Computed values

Task: estimate the r2SCAN meta-GGA result for CsH₅O₁₂P₃Re in P1̄, no. 2.
Answer: rms displacement along one axis at 298 K (Cs) 0.183 Å, rms displacement along one axis at 298 K (Re) 0.105 Å, rms displacement along one axis at 298 K (H) 0.188 Å, rms displacement along one axis at 298 K (P) 0.123 Å and rms displacement along one axis at 298 K (O) 0.150 Å

Task: estimate the r2SCAN+SOC result for electrons in (NH4)2SrFe(CN)6·2H2O in C2/c (remark: The electrons are so heavy that they may hop rather than move in bands, which the calculation assumes).
Answer: Seebeck coefficient at 600 K (doping 1e+18 per cm³) -754 μV/K, Seebeck coefficient at 600 K (doping 1e+19 per cm³) -555 μV/K, Seebeck coefficient at 600 K (doping 1e+20 per cm³) -357 μV/K and Seebeck coefficient at 600 K (doping 1e+21 per cm³) -160 μV/K

Q: What does r2SCAN meta-GGA give for delafossite CuO₂Rh (at 300 K)?
A: The median free path (heat carriers) is 120 nm, the median speed (heat carriers) is 3.4 km/s and the median lifetime (heat carriers) is 31 ps.

Q: What does r2SCAN+SOC give for electrons in Bi(CO3)F in P-62m?
A: The Seebeck coefficient at 900 K (doping 1e+18 per cm³) is -716 μV/K, the Seebeck coefficient at 900 K (doping 1e+19 per cm³) is -518 μV/K, the Seebeck coefficient at 900 K (doping 1e+20 per cm³) is -323 μV/K and the Seebeck coefficient at 900 K (doping 1e+21 per cm³) is -147 μV/K.